First-principles data

Calculations on InAl3O6 (space group C2/m, monoclinic) with SevenNet-0 (machine-learned potential) (remark: doubtful: the cell and its end members may not have kept one structure) yield an energy of mixing from Al2O3 and In2O3 in the P63/mmc structure of 73.67 meV/atom.

With HISS, we obtain for CoRh4V4(001) surface (space group I4/mmm, tetragonal) (7.3 Å film) a work function of 4.33 eV.

Calculations on Ge3SSeTe (space group Cm, monoclinic) with HSE06 yield a calculated band gap of 0.57 eV.

Calculations on the (001) surface of KNaZnO2 (space group C2/c) (8.9 Å film) with r²SCAN yield an ionization energy of 3.79 eV.

With HSE06, we obtain for a (001) slab of WTa2 (about 10 Å thick, with V for the outermost Ta) a density of states within about 0.2 eV of the Fermi level of 0.931 states/eV per atom, a spin polarisation near the Fermi level of 15.51 % and a largest spin moment on one atom of 1.954 μB.

With vdW-DF2, we obtain for a 2D slab of SiP (space group R-3m, rhombohedral) (3 layers) a cleavage energy of 0.35 J/m².

With r²SCAN+rVV10, we obtain for a 2D slab of ScOCl (space group Pmmn, orthorhombic) (3 layers) an electron affinity of 3.88 eV.

Calculations on a neutral Sc vacancy in a sheet of ScSeCl (36-atom cell, from the pure elements) with r²SCAN yield a formation energy of 7.86 eV.